Calculated properties

antiparallel bilayer of WSi2N4 in AbBcBbA CbBaBbC stacking, site letters run upward through the stack, cations lowercase and anions uppercase by HSE06-D3(BJ) on r²SCAN+rVV10 geometries (remark: not checked against measurements; sensitive to the layer spacing, which this method didn't relax) -> energy relative to AbBcBbA BaAcAaB stacking 61.64 meV per unit cell
an antiparallel bilayer of MoSi2N4 with its upper layer shifted 1/6 of the cell's long diagonal from AbBcBbA AcCbCcA stacking, sites lettered from the bottom, anions in capitals, AbBcBbA BaAcAaB is at 1/3 by r²SCAN+rVV10 (remark: not checked against measurements) -> energy relative to AbBcBbA BaAcAaB stacking 51.88 meV per unit cell, interlayer spacing between the facing atomic planes 3.219 Å